Formula	Space group	Case	Method	Result	expt.
Mg2Ta2O7	C2/m	-	DFT-PBEsol	heat of formation -2.86 eV per atom	-
ordered In0.5Al0.5S	I-42d, No. 122	-	hybrid DFT (HSE06)	calculated minimum direct band gap 2.566 eV; orientationally averaged effective hole mass (harmonic average) 0.565 mₑ	-
Hf4FeCu3	P4/mmm, No. 123	-	DFT (r2SCAN)	cell volume per atom 16.5 Å³/atom	-
Cs2FeSe2O6	R-3m, No. 166	-	B3LYP	largest on-site spin moment 3.690 Bohr magnetons	-
Sc3SbTe2	C2/c, No. 15	-	DFT-PBEsol	cell volume per atom 24.5 Å³/atom	-
PtBiSe	Pmn21, No. 31	+1.5% shear strain between [001] and [100]	BEEF-vdW	calculated E_g 0.00 eV	unstrained PtBiSe (pyrite type): band gap = 0 eV (a metal, no gap)
ScZn2Ga	Cmcm	-	DFT-PBEsol	heat of formation -0.42 eV per atom	-
Au5Al	P4/mmm, No. 123	-	SevenNet-l3i5 (machine-learned potential)	cell volume per atom 17.8 Å³/atom	-